Computed values

Within DFT-r2SCAN, β-Ga2O3 (C2/m) containing H_O defects at 6.3×10²⁰ cm⁻³ (1.11% of all O sites) (neutral dopant in a periodic supercell, site coordinated by 3 Ga (1 tetrahedral), undoped r2SCAN lattice parameters, C_s site symmetry, without SOC) (remark: not checked against measurements; another form is close in energy, and other methods may prefer it) is found to have a folding-corrected band slope dE/dk at the Fermi surface relative to the undoped band's of 0.96, an unfolded-band spectral weight at k_F of 94 %, a hydrogen admixture in the band at the Fermi energy of 0.4 % and a projected weight of the undoped band on the atom to be replaced, at the Fermi surface of 0.6 %.
Within TASK on r2SCAN geometries, C2/m β-Ga2O3 with 8.33% Ge-for-Ga substitution (3.2×10²¹ dopants per cm³) (periodic neutral impurity centers of C_1h symmetry, 4 O in the first coordination shell, pristine r2SCAN lattice vectors, non-SOC calculation) (remark: not checked against measurements; another form is close in energy, and other methods may prefer it) is found to have a folding-corrected band slope dE/dk at the Fermi surface relative to the undoped band's of 1.06, an unfolded-band spectral weight at k_F of 75 %, a germanium admixture in the band at the Fermi energy of 18 % and a projected weight of the undoped band on the atom to be replaced, at the Fermi surface of 4.0 %.
Mg-doped ZnO (P63mc, 2.78% of Zn sites substituted, 1.2×10²¹ cm⁻³) (periodic neutral impurities, r2SCAN lattice of the undoped host, spin-orbit coupling neglected) was studied in DFT-r2SCAN (remark: not checked against measurements), where its doped-to-undoped conduction band velocity ratio at the filling level for one electron per dopant, corrected for supercell band folding equals 1, its spectral weight of the unfolded conduction band at the level corresponding to one electron per dopant equals 99 %, its projection of the conduction band onto Mg atoms at the Fermi energy for one electron per dopant atom equals 0.3 % and its replaced-atom character of the undoped conduction band at the energy corresponding to a filling of one electron per dopant equals 1.2 %.
Within TASK on r2SCAN geometries, bulk SnO2 (P42/mnm) in which Zr substitutes for 6.25 mol% of the Sn (dopant density 1.7×10²¹ cm⁻³) (periodic neutral impurities, r2SCAN lattice of the undoped host, spin-orbit coupling neglected) (remark: not checked against measurements) is found to have a doped-to-undoped conduction band velocity ratio at the filling level for one electron per dopant, corrected for supercell band folding of 0.97, a spectral weight of the unfolded conduction band at the level corresponding to one electron per dopant of 91 %, a projection of the conduction band onto Zr atoms at the Fermi energy for one electron per dopant atom of 1.4 % and a replaced-atom character of the undoped conduction band at the energy corresponding to a filling of one electron per dopant of 3.3 %.